DFT results

Q: What does PBEsol give for monoclinic In2GaN3 (#6)?
A: The lattice constant a is 5.926 Å, the lattice constant b is 3.398 Å and the lattice constant c is 8.365 Å.

Q: What does PBEsol give for Mn incorporated on the Ti sublattice (site 2 of 3) in orthorhombic Ti3VSi4 (#47) (8.33% Mn)?
A: The lattice constant a is 3.490 Å, the lattice constant b is 4.163 Å, the lattice constant c is 7.495 Å, the mean distance from the doped site to its 12 nearest neighbours is 2.672 Å and the change in volume per atom is -1.129 %.

Q: What does r2SCAN give for a substitutional B impurity in diamond-cubic Ge (#227) (1 in 32)?
A: The lattice constant a is 5.617 Å, the mean distance from the doped site to its 4 nearest neighbours is 2.138 Å and the change in volume per atom is -3.067 %.

Experiment gives MgAg (Pm-3m) a = 3.287 Å (CsCl type (B2)) and a density of 6.05 g/cm³ (beta', single crystal, 250 K).
Task: estimate the PBEsol result for B2 MgAg (#221).
Answer: lattice constant a 3.283 Å, density 6.205 g/cm³, mean distance to the nearest neighbour 2.843 Å and mean distance from Ag to its 8 nearest neighbours 2.843 Å

Q: What does PBE+D3(BJ) give for Cl incorporated on the Se sublattice (site 4 of 5) in trigonal ordered W0.75Mo0.25S0.75Se1.25 (#156) (1 in 15)?
A: The lattice constant a is 3.220 Å, the lattice constant c is 25.04 Å, the mean distance from the doped site to its 3 nearest neighbours is 2.483 Å and the change in volume per atom is -0.792 %.

Q: What does rev-vdW-DF2 give for Nb incorporated on the W sublattice in hexagonal TaWS4 (#187) (1 in 4)?
A: The lattice constant a is 3.269 Å, the lattice constant c is 12.22 Å, the mean distance from the doped site to its 6 nearest neighbours is 2.466 Å and the change in volume per atom is 1.131 %.

Q: What does PBE give for B substituting for C in Nb2AlC MAX phase (P63/mmc) (12.5% B)?
A: The lattice constant a is 3.123 Å, the lattice constant c is 13.96 Å, the mean distance from the doped site to its 6 nearest neighbours is 2.217 Å and the change in volume per atom is 0.552 %.

Q: What does PBE give for monoclinic ordered In0.75Ga0.25N (#6)?
A: The lattice constant a is 5.658 Å, the lattice constant b is 3.483 Å, the lattice constant c is 6.066 Å, the density is 6.531 g/cm³, the mean distance to the nearest neighbour is 2.075 Å and the β of the conventional cell is 90.07 °.

Task: estimate the r2SCAN result for Ba substituting for K in rock-salt KCl (Fm-3m) (1 in 16).
Answer: lattice constant a 6.364 Å, mean distance from the doped site to its 6 nearest neighbours 3.095 Å and change in volume per atom 3.587 %

Task: estimate the PBEsol result for Zn incorporated on the Ni sublattice in rhombohedral Pt3NiAl4 (#146) (1 in 4).
Answer: lattice constant a 6.824 Å, lattice constant c 8.366 Å, mean distance from the doped site to its 7 nearest neighbours 2.687 Å and change in volume per atom 1.177 %

Task: estimate the PBE result for B3 MgO (remark: doubtful).
Answer: lattice constant a 4.612 Å

Q: What does r2SCAN give for Fe incorporated on the Si sublattice (site 2 of 2) in trigonal SnSi5C6 (#157) (1 in 15)?
A: The lattice constant a is 5.488 Å, the lattice constant c is 5.163 Å, the mean distance from the doped site to its 4 nearest neighbours is 2.010 Å and the change in volume per atom is 0.800 %.